{"compound": "SeTeW", "space_group": "P-6m2", "system": "Se-site I (I_Se), 1-in-8 replacement", "method": "DFT-LDA", "remark": "doubtful: it includes the strain energy of another functional's geometry", "substitution energy [eV]": 1.11}
{"compound": "Hg₂Te₃Zn", "space_group": "P1", "system": "Te-site Bi (Bi_Te) (site 3 of 6), 1-in-12 replacement", "method": "GGA-PBE", "remark": "doubtful: it includes the strain energy of another functional's geometry", "substitution energy [eV]": 1.33}
{"compound": "Al₂Ga₄InSb₇", "space_group": "P1", "system": "Al-site Ge (Ge_Al) (site 2 of 2), 1-in-4 replacement", "method": "MACE-MPA-0+D3(BJ) (machine-learned potential)", "substitution energy [eV]": 0.78}
{"compound": "MoO₆W", "space_group": "P4mm", "system": "Mo-site Ta (Ta_Mo), 1-in-4 replacement", "method": "r²SCAN", "substitution energy [eV]": -1.42}
{"compound": "A15 AuNb₃", "system": "Au-site Li (Li_Au), 1-in-8 replacement", "method": "AM05", "remark": "doubtful: it includes the strain energy of another functional's geometry", "substitution energy [eV]": 1.88}
{"compound": "GeBi2Te4", "space_group": "R-3m", "system": "As substituting for Te (3-fold site), 1 in 16", "method": "PET-MAD-S 1.6 (machine-learned potential)", "remark": "doubtful: it includes the strain energy of another functional's geometry", "substitution energy [eV]": 0.81}
{"compound": "Ge2SiN4", "space_group": "R3m", "system": "In substituting for Ge (4-fold site), 1 in 8", "method": "PET-OMat-S (machine-learned potential)", "substitution energy [eV]": 2.45}
{"compound": "PbSb₂Te₄", "space_group": "R-3m", "system": "Te-site P (P_Te) (3-fold site), 1-in-16 replacement", "method": "rev-vdW-DF2", "substitution energy [eV]": 0.93}
{"compound": "Ni₃Pd₂Pt₃Si₄", "space_group": "Pm", "system": "Si-site As (As_Si) (next to 2 Ni, 1 Pd and 4 Pt), 1-in-8 replacement", "method": "DFT-LDA", "remark": "doubtful: it includes the strain energy of another functional's geometry", "substitution energy [eV]": 1.44}
{"compound": "Hf2TiCN2", "space_group": "P3m1", "system": "Cl substituting for C, 1 in 4", "method": "PET-MAD-S 1.6 (machine-learned potential)", "substitution energy [eV]": 2.18}
{"compound": "Au₂P₃", "space_group": "C2/m", "system": "Au-site Ag (Ag_Au) (2-fold site), 1-in-12 replacement", "method": "AM05", "remark": "doubtful: it includes the strain energy of another functional's geometry", "substitution energy [eV]": 0.21}
{"compound": "GeSi₇Ta₂W₂", "space_group": "Cm", "system": "Ge-site Al (Al_Ge), 1-in-4 replacement", "method": "GGA-PBE", "remark": "doubtful: it includes the strain energy of another functional's geometry", "substitution energy [eV]": -0.17}
{"compound": "Te₅Zr", "space_group": "Cmcm", "system": "Zr-site Mo (Mo_Zr), 1-in-6 replacement", "method": "vdW-DF-cx", "remark": "doubtful: it includes the strain energy of another functional's geometry", "substitution energy [eV]": 3.37}
{"compound": "AlN₂Sc", "space_group": "R-3m", "system": "Al-site Ga (Ga_Al), 1-in-7 replacement", "method": "GGA-PBEsol", "substitution energy [eV]": 2.31}
{"compound": "AlAsGaN", "space_group": "Pmm2", "system": "N-site C (C_N), 1-in-8 replacement", "method": "PET-OMat-S (machine-learned potential)", "substitution energy [eV]": 1.76}
{"compound": "C₃Mo₂W", "space_group": "P-6m2", "system": "W-site Cr (Cr_W), 1-in-4 replacement", "method": "GGA-PBEsol", "remark": "doubtful: it includes the strain energy of another functional's geometry", "substitution energy [eV]": 0.71}
{"compound": "Ga₄S₂SeTe", "space_group": "P3m1", "system": "Te-site Bi (Bi_Te), 1-in-4 replacement", "method": "PBE+D3(BJ)", "substitution energy [eV]": 1.00}
{"compound": "Hf₂N₅Ti₂Zr", "space_group": "C2/m", "system": "Ti-site Mo (Mo_Ti), 1-in-6 replacement", "method": "GGA-PBEsol", "substitution energy [eV]": 2.75}
{"compound": "C₃NbTa₂", "space_group": "P-3m1", "system": "Nb-site Ti (Ti_Nb), 1-in-4 replacement", "method": "DFT-LDA", "remark": "doubtful: it includes the strain energy of another functional's geometry", "substitution energy [eV]": -0.84}
{"compound": "Ni₃S₄", "space_group": "I4₁/amd", "system": "Ni-site Ga (Ga_Ni) (6-fold site), 1-in-12 replacement", "method": "GGA-PBEsol", "substitution energy [eV]": 0.00}
{"compound": "Mo₂S₈TaTi", "space_group": "Pmm2", "system": "S-site Cl (Cl_S) (next to 1 Mo and 2 Ti), 1-in-32 replacement", "method": "r²SCAN+D3(BJ)-ATM", "remark": "doubtful: it includes the strain energy of another functional's geometry", "substitution energy [eV]": -1.05}
{"compound": "InTe", "space_group": "P6₃/mmc", "system": "In-site Pb (Pb_In), -1.2% biaxial strain in the (0001) plane, 1/16 doping", "method": "PET-OMat-S+D3(BJ) (machine-learned potential)", "substitution energy [eV]": 0.88}
{"compound": "2H-S₂Sn", "system": "S-site Br (Br_S), +1.6% biaxial strain in the (0001) plane, 1/18 doping", "method": "PET-MAD-S 1.6+D3(BJ) (machine-learned potential)", "substitution energy [eV]": -0.63}
{"compound": "As₄Ga₃In₃Sb₂", "space_group": "P3m1", "system": "Sb-site Se (Se_Sb) (next to 4 Ga), 1-in-6 replacement", "method": "PBEsol+D3", "remark": "doubtful: it includes the strain energy of another functional's geometry", "substitution energy [eV]": -0.31}